zincblende aluminum antimonide, neutral aluminum-on-antimony antisite defect, 32-site supercell, μ_Al at the Al-rich limit by GGA-PBEsol (remark: doubtful) => E_f 2.1 eV